Simulation summary

| Crystal | Space group | Theory | Mass density [g/cm3] | Formation energy with respect to competing phases [meV/atom] | Cohesive energy Ec [eV atom⁻¹] | DOS at EF [per eV per atom] |
|---|---|---|---|---|---|---|
| trigonal Mg1 Pt2 Sn2 | P-3m1 | r2SCAN+rVV10 | 10.99 | 72 | 4.76 | 0.20 |